Calculated properties

## cubic TiCeBa2O6 (Fm-3m, #225)
DFT-PBEsol results
shear modulus: 70 GPa
Young's modulus: 182 GPa

## LaVO2F (Pnma)
r2SCAN+U results
shear modulus: 42 GPa
Young's modulus: 112 GPa

## tetragonal BeB2S4 (I-42m, #121)
DFT (r2SCAN) results
shear modulus: 78.4 GPa
Young's modulus: 187 GPa

## orthorhombic MgP2 (Pna21, #33)
DFT (r2SCAN) results
shear modulus: 25 GPa
Young's modulus: 65 GPa

## cubic Hg3MgTe4 (P-43m, #215)
r2SCAN+rVV10 results
shear modulus: 13 GPa
Young's modulus: 36 GPa

## Zr3Nb2Sn3 (P63/mcm)
DFT (r2SCAN) results
shear modulus: 31 GPa
Young's modulus: 86.1 GPa

## rhombohedral Cu3K2S2Cl (R-3m, #166)
r2SCAN+rVV10 results
shear modulus: 12 GPa
Young's modulus: 29 GPa

## rhombohedral Sn2Na2Br3Cl3 (R3, #146)
r2SCAN+rVV10 results
shear modulus: 4 GPa
Young's modulus: 10 GPa